- copper germanium telluride (Cu₂GeTe₃) (Cm), Pd dopant on a Cu site (Pd_{Cu}), 1 out of 10: r2SCAN average DOS within approximately ±0.4 eV of the Fermi level 0.259 states/eV per atom
- Ba3LaTi4O12 (P4/mmm), Cs substituting for Ba (site 2 of 3), 1 in 6: PBEsol (remark: doubtful: this method may have relaxed the cell to another structure than the given one) average DOS within approximately ±0.4 eV of the Fermi level 0.159 states/eV per atom
- Al₂Cu₃CoTi₂ (Pm), In dopant on an Al site (In_{Al}) (5-fold site), In doping level: 25%: HSE06 average DOS within approximately ±0.4 eV of the Fermi level 0.421 states/eV per atom
- Ta₁₂GeSe₂₃ (P31m): LDA average DOS within approximately ±0.4 eV of the Fermi level 0.668 states/eV per atom
- Nb4GaTe6Se2 (Imm2), neutral Nb vacancy (next to 3 Nb, 1 Se and 5 Te), 26-atom cell: PBEsol average DOS within approximately ±0.4 eV of the Fermi level 0.634 states/eV per atom
- Zn₂Ca₂Sr (P4/mbm): revTPSS average DOS within approximately ±0.4 eV of the Fermi level 0.771 states/eV per atom
- 1T-SiTe2 (P-3m1): LDA average DOS within approximately ±0.4 eV of the Fermi level 0.541 states/eV per atom
- Ta₄Ti₃SiC₄ (P3m1): PBEsol average DOS within approximately ±0.4 eV of the Fermi level 0.480 states/eV per atom
- VHf₆Sb₂ (P31m): SCAN+rVV10 average DOS within approximately ±0.4 eV of the Fermi level 0.754 states/eV per atom
- Pt₂SnTiSe₈ (P-1): r2SCAN average DOS within approximately ±0.4 eV of the Fermi level 0.224 states/eV per atom
- Ru₂Ca₂O₇ (Imma), neutral Ru-site vacancy (V_{Ru}) (site 1 of 2), supercell of 44 atoms: HSE06 average DOS within approximately ±0.4 eV of the Fermi level 0.058 states/eV per atom, near-EF spin polarization 94.91 %, total magnetization of the cell 8 μB, max. atomic spin moment ms 1.865 μB
- Ir₃Ca₂O₈ (R-3m), neutral native Ca interstitial (Caᵢ), supercell of 26 atoms: OFR2 (remark: doubtful: the average over energy may be far from the value at the Fermi level itself, and can even change the other way) average DOS within approximately ±0.4 eV of the Fermi level 0.395 states/eV per atom